compound & symmetry & system & functional & remark & result \\
\hline
A15 Nb3Al & Pm-3n & Pb substituting for Al, 1 in 8 & hybrid DFT (HSE06) & - & D(E) averaged from about 0.4 eV below to about 0.4 eV above EF 0.970 states/eV per atom \\
InAlBSb3 & No. 44 & - & v2-sregTM & - & calculated band gap 0.00 eV \\
CsNbP2O8 & No. 12 & neutral interstitial P, periodic cell with 36 atoms & DFT (r2SCAN) & - & total spin moment per cell 1 μB; largest local magnetic moment (spin contribution) 0.516 μB \\
YAgSn(10-10) & No. 186 & 12.1 Å thick & DFT-PBEsol & - & D(E) averaged from about 0.2 eV below to about 0.2 eV above EF 0.568 states/eV per atom \\
V2Mo(110) & No. 139 & 10.6 Å thick & r2SCAN+SOC & - & D(E) averaged from about 0.2 eV below to about 0.2 eV above EF 1.014 states/eV per atom \\
Ti5RhSb2(101) & No. 140 & 11.5 Å thick & vdW-DF3-opt2 & doubtful: it includes the strain energy of another functional's geometry & specific surface energy 1.75 J/m2 \\
BaSe3 (barium triselenide) & No. 7 & Bi-for-Se substitution (site 3 of 3), 1 out of 24 & DFT (r2SCAN) & - & substitution energy 1.07 eV \\
ZrPd5In4 & P4/mmm & - & DFT-PBEsol & without LO-TO splitting & top zone-centre optical mode 196 cm^-1 \\
Ag6InSb & No. 187 & Cd-for-Ag substitution (site 1 of 2), 1 out of 18 & DFT (r2SCAN) & - & D(E) averaged from about 0.4 eV below to about 0.4 eV above EF 0.280 states/eV per atom \\
Fe3IrSi4 & R3 & Al substituting for Si (next to 6 Fe, 1 Ir and 6 Si), 1 in 16 & DFT (r2SCAN) & - & D(E) averaged from about 0.4 eV below to about 0.4 eV above EF 0.434 states/eV per atom; near-EF spin polarization -52.63 %; total spin moment per cell 13.71 μB \\
W4MoS7Se3 & No. 8 & isolated sheet, layer count 1 & HSE06+D3(BJ) & - & calculated lowest direct bandgap 2.212 eV \\
Ga3PAs2 & No. 20 & neutral P on the As site (site 2 of 2), periodic cell with 24 atoms & hybrid DFT (HSE06) & - & calculated largest energy gap near the Fermi level 1.849 eV; calculated E_LUMO − E_HOMO 1.849 eV \\